DFT results

| Compound | Space group | Functional | V/N [Å³ per atom] |
|---|---|---|---|
| orthorhombic Pb2TlNbO6 | Amm2, #38 | MACE-MPA-0 (machine-learned potential) | 16.6 |